Computed values

According to r²SCAN, Cu₂CdSiS₄ [Pmn2₁, orthorhombic] has a formation energy of -0.64 eV per atom.